First-principles data

In4ZnCdO8 in F-43m, substitutional N on the O site (N_O) (next to 3 In and 1 Zn), doped with 12.5% nitrogen
functional: PBE+U
net magnetic moment of the simulation cell (spin only): 1 μ_B
maximum local spin moment: 0.511 μ_B

MnMgTe2 in P-4m2, substitutional In on the Mg site (In_Mg), site fraction 1/8
functional: HSE06
remark: doubtful
net magnetic moment of the simulation cell (spin only): 1 μ_B

TiSiC2 in P3m1, N substituting for C (site 8 of 8), 1 in 24
functional: PBE
net magnetic moment of the simulation cell (spin only): 0.999 μ_B
maximum local spin moment: 0.126 μ_B

ordered Si0.5Ge2.5N4 in Pm, neutral Ge monovacancy (V_Ge) (site 3 of 5), 28-atom simulation cell
functional: PBEsol
net magnetic moment of the simulation cell (spin only): 4 μ_B
maximum local spin moment: 0.781 μ_B

cobalt dichloride (CoCl2), substitutional Li on the Co site (Li_Co) in a sheet, doped with 8.33% lithium
functional: PBE+rVV10L+U
net magnetic moment of the simulation cell (spin only): 32 μ_B
maximum local spin moment: 2.621 μ_B

zinc(II) oxide (ZnO), neutral Zn monovacancy (V_Zn), 36-atom simulation cell
functional: revPBE
remark: doubtful: the moment doesn't fit the electron count, so bands are partly filled on this k-mesh
net magnetic moment of the simulation cell (spin only): 1.843 μ_B
maximum local spin moment: 0.256 μ_B

aluminium oxide (Al2O3) in R-3, neutral Al monovacancy (V_Al) (site 1 of 3), 70-atom simulation cell
functional: LDA
net magnetic moment of the simulation cell (spin only): 3 μ_B
maximum local spin moment: 0.333 μ_B

willemite-II trisilicon tetranitride, neutral Si monovacancy (V_Si), 28-atom simulation cell
functional: r2SCAN
net magnetic moment of the simulation cell (spin only): 4 μ_B
maximum local spin moment: 0.510 μ_B

zinc silicon nitride (ZnSiN2) in P3m1, substitutional O on the N site (O_N) (next to 3 Si and 1 Zn), site fraction 1/18
functional: revPBE
remark: doubtful
net magnetic moment of the simulation cell (spin only): 0.333 μ_B
maximum local spin moment: 0.025 μ_B

monoclinic gallia, substitutional N on the O site (N_O) (site 3 of 3), doped with 5.56% nitrogen
functional: PBEsol
net magnetic moment of the simulation cell (spin only): 1 μ_B
maximum local spin moment: 0.560 μ_B

Ni8CoFe3 in Pmmm, substitutional Al on the Ni site (Al_Ni) (site 2 of 5), doped with 12.5% aluminum
functional: LAK
remark: doubtful
net magnetic moment of the simulation cell (spin only): 15.4 μ_B

SnSi5C6 in P3m1, substitutional P on the C site (P_C) (site 6 of 6), site fraction 1/24
functional: PBEsol
remark: doubtful
net magnetic moment of the simulation cell (spin only): 0.243 μ_B
maximum local spin moment: 0.007 μ_B